Calculated properties

- rhombohedral Zr5C4 (space group R-3m): r²SCAN worst-axis resistivity scaling figure of merit ρ0 × λ 95.8 ×10⁻¹⁶ Ω m²
- orthorhombic CaMgAuGa (space group Cmc21): r²SCAN Vzz(Au) 23.5 ×10²¹ V/m², asymmetry parameter η of the Au EFG tensor 0.14, Au quadrupolar coupling constant CQ (absolute value) 311 MHz, highest-frequency Au NQR line 156 MHz